Computed values

NaAgCdS2 (P3m1) by DFT (r2SCAN) => density 4.690 g/cm³, average nearest-neighbour interatomic distance 2.631 angstrom, a-axis length 4.230 angstrom, c 7.025 angstrom, average distance from the Ag site to its 3 nearest neighbors 2.493 angstrom